Computed values

Calculations on LiRhCo₂C (P4/mmm, No. 123) with rSCAN yield an electronic DOS in a window of about ±0.2 eV centered on the Fermi energy of 0.565 states/eV per atom, a spin polarization P close to the Fermi level of -27.86 % and a largest on-site spin moment of 1.643 μ_B.